DFT results

With r2SCAN with HSE06 band edges, we obtain for a nitrogen atom occupying an oxygen lattice site (NO) in monoclinic YBS3O12 [C2/c] (site 8f at 0.03 0.25 0.88) a zero-phonon energy for electron capture at a centre of charge 0 of 4.65 eV, a Franck-Condon shift dFC for capture of an electron by a center of charge 0 of 1.55 eV, a ⟨ħω⟩ (e⁻ capture, initial q = 0) of 108 meV, a lower bound on the Huang–Rhys factor S for electron capture in charge state 0 of 14.4, a classical electron capture barrier for charge state 0 of 1.56 eV and a vertical emission energy for radiative electron capture by the 0 state of 3.10 eV.
Calculations on the scandium-lanthanum pair (ScHf–LaHf) in m-hafnium dioxide with HSE06 hybrid DFT (remark: the host may rearrange around La_Hf–Sc_Hf(+1); a lower state of La_Hf–Sc_Hf(+1) may be missing; the host may rearrange around La_Hf–Sc_Hf(0)) yield an ε(0/+) − Ev of 0.66 eV and an Ec − ε(0/+) of 5.02 eV.
With r2SCAN meta-GGA, we obtain for tetragonal La3Ti2O7 (lanthanum titanium oxide) [I4/mmm] a V/N of 13.2 Å³ per atom.
With r2SCAN with HSE06 band edges, we obtain for a zirconium atom occupying a scandium lattice site (ZrSc) in orthorhombic SrSc2S4 (strontium scandium sulfide) [Pnma] (site 4c at 0.08 0.25 0.9, in the growth that favours it most) (remark: further charges may be stable) an E_form at the VBM (q = +1) of -1.82 eV and an E_form at the VBM (q = -1) of 3.11 eV.